- AlGaScN3 (I4mm, #107), +1.6% uniaxial strain along [001]: PBE0 computed band gap 2.75 eV
- CaPdAlSi2 (I-4m2), +3.6% biaxial strain in the (100) plane, other dimensions held: r2SCAN (remark: without LO-TO splitting) top optical phonon 364 cm-1
- NaCl-type magnesium selenide, +3.6% shear strain between [110] and [001]: r2SCAN mean distance to the nearest neighbour 2.732 Å, shortest distance from Mg to its first shell of neighbours 2.732 Å, longest distance from Mg to its first shell of neighbours 2.732 Å
- CuW4 (I4/m, #87): r2SCAN Drude plasma energy (mean over directions) 4.847 eV, Drude plasma energy (in the basal plane) 4.485 eV, Drude plasma energy (along c) 5.500 eV, resistivity times mean free path, ρλ (mean over directions) 9.920 10⁻¹⁶ Ω m², resistivity times mean free path, ρλ (in the basal plane) 11.30 10⁻¹⁶ Ω m², resistivity times mean free path, ρλ (along c) 7.968 10⁻¹⁶ Ω m²
- CuMgAs (P63mc): PET-MAD-S 1.6 (machine-learned potential) shear modulus (Hill average) 30.80 GPa, Young's modulus (Hill average) 79.21 GPa, elastic constant C11 156.7 GPa, elastic constant C12 35.40 GPa, elastic constant C13 24.94 GPa, elastic constant C33 91.91 GPa
- CsPd2H (Fd-3m): PBEsol (remark: doubtful) hole mass (harmonic mean over directions) 0.652 m_e
- GeBi4STe6 (P-3m1, #164): PET-OMat-S (machine-learned potential) (remark: doubtful: it includes the strain energy of another functional's geometry) energy of formation -0.22 eV/atom
- Bi2CeAg3 (P-3m1, #164): mTASK net moment 0.17 μB/atom
- V3Te4 (P63/m, #176): PET-MAD-S 1.6 (machine-learned potential) elastic constant C44 47.37 GPa, Poisson's ratio (Hill average) 0.250, longitudinal speed of sound in a polycrystal 3.702 km/s, transverse speed of sound in a polycrystal 2.136 km/s, elastic Debye temperature 247.1 K
- In2Ba (Imma, #74): HSE06 lowest optical phonon at the zone centre (negative if imaginary) 62.48 cm⁻¹
- MgIn2Se2S2 (P1): LDA computed band gap 1.36 eV
- Cs2PdTe2 (Immm): r2SCAN (remark: without LO-TO splitting) top optical phonon 189 cm-1
- Pt2YCa (P4/mmm, #123): optB88-vdW density of states within about 0.2 eV of the Fermi level 0.433 states/eV per atom, mean Fermi velocity 6.839 10⁵ m/s
- Na2AsInTe4 (P2/m): AM05 (remark: doubtful: it includes the strain energy of another functional's geometry) energy of formation -0.42 eV/atom
- RhAgCs2Cl6 (P-3m1, #164), +2% biaxial strain in the (10-10) plane: PBEsol (remark: without LO-TO splitting) top optical phonon 315 cm-1
- AgNi3N (Pm-3m, #221), -1.5% biaxial strain in the (001) plane: TM net moment 0.13 μB/atom